DFT results

formula  symmetry  lab value  theory  result
monoclinic HfZrV4  Cm  Hf0.5Zr0.5V2 (alloy, Laves phase, Fd-3m): Debye temperature 197 K (calorimetric)  PET-OMAD-S (machine-learned potential)  Hill shear modulus 5.98 GPa; Hill Young's modulus EH 17.68 GPa; Poisson's ratio (Hill) 0.478; longitudinal sound velocity vl (polycrystalline) 4.108 km s⁻¹; speed of sound (shear waves, polycrystal) 0.849 km s⁻¹; Debye temperature from elastic constants 115.2 K
hexagonal Y3CoGaS7  P6_3  -  SevenNet-0 (machine-learned potential)  Hill shear modulus 24.81 GPa; Hill Young's modulus EH 65.16 GPa; elastic stiffness constant C11 84.67 GPa; elastic stiffness constant C12 39.21 GPa; elastic stiffness constant C13 43.19 GPa; elastic stiffness constant C33 106.5 GPa